{"formula": "INT2 for Si–Ge bond cleavage in Si(OH)3-Ge(SiH3)3 (SiGe cluster model) by aqueous HF2⁻", "case": "3 further explicit waters, etchant at 1 mol/L, associative path; at this point: with the bond broken and a new group on the center", "xc": "ωB97M-V/SMD//B3LYP-D4", "partial charge on the central Si from IAO population analysis [e]": 1.99, "IAO charge q(Ge) of the leaving atom [e]": -0.59, "new-bond Si–F Wiberg index": 0.61}